{"formula": "Hg4Te3Se", "sg": "#215", "xc": "PBEsol+D3(BJ)", "formation energy [eV/atom]": -0.07}
{"formula": "HfTiGe2O8", "sg": "#82", "xc": "BEEF-vdW", "formation energy [eV/atom]": -2.42}
{"formula": "Ta2Pd", "sg": "I4/mcm", "xc": "MS-PBEl", "formation energy [eV/atom]": -0.14}
{"formula": "LaGaTe2", "sg": "#26", "xc": "DFT-HSE06", "formation energy [eV/atom]": -1.29}
{"formula": "TaCu2Al", "sg": "P4mm", "xc": "DFT-r2SCAN", "formation energy [eV/atom]": -0.15}
{"formula": "TaIrCu2", "sg": "I4/mmm", "xc": "DFT-HSE06", "remark": "doubtful: it includes the strain energy of another functional's geometry", "formation energy [eV/atom]": -0.20}
{"formula": "Ga2Al2In3P7", "sg": "#44", "xc": "PET-OMat-S (machine-learned potential)", "formation energy [eV/atom]": -0.39}
{"formula": "AgCd2AlS4", "sg": "#121", "xc": "r²SCAN+D4", "formation energy [eV/atom]": -0.91}
{"formula": "In4Ga2N3As3", "sg": "#156", "xc": "DFT (LDA)", "formation energy [eV/atom]": -0.06}
{"formula": "La2NiGa", "sg": "#160", "xc": "SCAN+rVV10", "formation energy [eV/atom]": -0.46}
{"formula": "Rh2Cl2I3Br", "sg": "#1", "xc": "DFT (LDA)", "remark": "doubtful: it includes the strain energy of another functional's geometry", "formation energy [eV/atom]": -0.74}
{"formula": "Ca2Ag3", "sg": "#164", "xc": "WC", "formation energy [eV/atom]": -0.13}